Calculated properties

Crystal & Space group & Case & Functional & Remark & E_form [eV] \\
\hline
Ga7P4As2Sb & P1 & neutral Cu interstitial, 28-atom cell, from the pure elements & revPBE+D3(BJ) & doubtful: it includes the strain energy of another functional's geometry & 2.2 \\
ScInN2 & Amm2 & neutral In vacancy (site 2 of 3), 24-atom cell, from the pure elements & PBE & - & 4.1 \\